First-principles data

amorphous In-Ga-O with In:Ga = 1:2, H atom (neighbours Ga at 1.94 Å (which has 4 O), Ga at 2.15 Å (4 O); nearest O at 2.29 and 2.37 Å; H at 0.910 Å) at an O vacancy holding two H (charge +1; as H2; the missing O was bonded to 4 Ga; nearest metals Ga at 1.9 Å, Ga at 2.2 Å, Ga at 2.3 Å, Ga at 2.3 Å and Ga at 3.3 Å); r²SCAN (remark: a learned potential made the glass; this form is never the stable one in HSE06); net s spin on the atom (in its PAW sphere): 0.078 electrons
amorphous InGaZnO4, Zn atom (neighbours O at 1.88, 1.99 and 2.02 Å; nearest metal Ga at 2.84 Å; 1.96 Å from the defect) at an O vacancy (charge +1; the missing O was bonded to 1 Ga and 3 Zn; nearest metals Ga at 1.6 Å, Zn at 2.0 Å, Zn at 2.7 Å, Zn at 2.8 Å and Ga at 3.6 Å); LAK on r²SCAN geometries (remark: a learned potential made the glass; this form is never the stable one in HSE06); net s spin on the atom (in its PAW sphere): 0.008 electrons; net p spin on the atom (in its PAW sphere): 0.027 electrons; net d spin on the atom (in its PAW sphere): 0.023 electrons